DFT results

formula; system; theory; remark; result
beta-Ga2O3; pair made of N incorporated on the O sublattice and S incorporated on the O sublattice, charge -1, on the O site with 4 Ga at 1.87 to 2.07 Å and the O site with 3 Ga at 1.84 to 1.94 Å, atom: S with 3 Ga at 2.16 to 2.31 Å, part of the defect; HSE06 ΔSCF on r2SCAN geometries; such values missed their lab check, which had only other elements; S 2p core-level binding energy shift relative to substitutional S on the O site in charge state 0 -0.69 eV
sphalerite (SZn); sulfur divacancy, charge +2, atom: S with 4 Zn at 2.26 to 2.42 Å, 3.8 Å from the defect; PBEsol ΔSCF on r2SCAN geometries; such values missed their lab check, which had only other elements; S 2p XPS chemical shift relative to the defect-free host 0.99 eV
ZB AsGa; pair made of S incorporated on the As sublattice and Si incorporated on the As sublattice, charge 0, atom: S with 4 Ga at 2.46 to 2.54 Å, part of the defect; r2SCAN ΔSCF; "such values missed their lab check, which had only other elements; one k-point can split like atoms by about 0.3 eV"; "S 2p core-level binding energy shift relative to substitutional S on the As site in charge state +1 -0.28 eV; initial-state contribution to the S 2p core-level shift relative to substitutional S on the As site in charge state +1 -0.28 eV; final-state screening term in ΔE_B(S 2p) relative to S_As(q = +1) 0.00 eV"